PbMg4Se5 in Imm2 by r²SCAN → average electron effective mass 0.71 m_0
KInS3 in Cmc2_1 by r²SCAN → average electron effective mass 0.35 m_0